Calculated properties

rVV10 gives ZrTeS₄ [P2/m] ([100]–[010] shear strain: +1.8%) a lowest optical phonon frequency at Γ (imaginary shown as negative) of 39.89 cm-1.
GGA-PBEsol gives NiInBi [P6₃mc] a lowest optical phonon frequency at Γ (imaginary shown as negative) of 51.87 cm-1.